DFT results

Compound  Case  Method  Remark  ⁷¹Ga NMR quadrupolar coupling parameter C_Q [MHz]  EFG asymmetry parameter η
low-density amorphous InGaZnO4 (5.53 g/cm³)  Ga atom (bonded to 4 O; 3.69 Å from the defect) at an O vacancy (charge +2; the missing O was bonded to 2 Ga and 1 Zn; nearest metals Ga at 1.8 Å, Zn at 2.0 Å, Ga at 2.1 Å, Ga at 3.3 Å and Ga at 3.7 Å)  DFT (r2SCAN)  such values missed their lab check; a learned potential made the glass  26.1  0.13